At the r2SCAN+rVV10 level, the reaction OH* + NH3 → NH2* + H2O (surface group's replacement) on La₂O₃ (0001) (hexagonal, hydroxylated, 10.0 OH/nm²) (slab model with a 1.20 nm² lateral cell) (remark: the saddle covers only a later part of the step) shows a La-N distance at the transition state (a bond that the reaction forms) of 2.49 Å, a H-O distance at the transition state (a bond that the reaction forms, shorter of two) of 0.96 Å, a H-O distance at the transition state (a bond that the reaction forms, longer of two) of 1.14 Å, a N-H distance at the transition state (a bond that the reaction breaks) of 3.36 Å, a O-H distance at the transition state (a bond that the reaction breaks) of 1.30 Å and a La-O distance at the transition state (a bond that the reaction breaks, shorter of two) of 2.64 Å.